First-principles data

crystal  symmetry  theory  result
SrZn₂GaGe  Imm2  r²SCAN  unscreened plasma energy of free electrons 4.50 eV; least unscreened plasma energy over polarisations 2.60 eV; lowest plasmon 12.99 eV; sunlight absorbed by an opaque piece 43 %; daylight through a 10 nm film 17 %; width of hyperbolic range 0.42 eV
Hf₂Ni₂Cu₂InAl  P4̄m2  r²SCAN  unscreened plasma energy of free electrons 3.68 eV; least unscreened plasma energy over polarisations 3.53 eV; lowest plasmon 14.15 eV; plasmonic quality −ε1/ε2 at 633 nm 0.01; sunlight absorbed by an opaque piece 48 %; daylight through a 10 nm film 37 %
CaLaPt₄  F4̄3m  r²SCAN  unscreened plasma energy of free electrons 4.44 eV; lowest plasmon 11.93 eV; plasmonic quality −ε1/ε2 at 633 nm 0.07; sunlight absorbed by an opaque piece 41 %; daylight through a 10 nm film 27 %; mean interband ε2 from 800 to 2500 nm 35
BaNiAs  Pnma  r²SCAN+rVV10  unscreened plasma energy of free electrons 2.02 eV; least unscreened plasma energy over polarisations 0.97 eV; lowest plasmon 10.96 eV; sunlight absorbed by an opaque piece 61 %; daylight through a 10 nm film 46 %; width of hyperbolic range 0.17 eV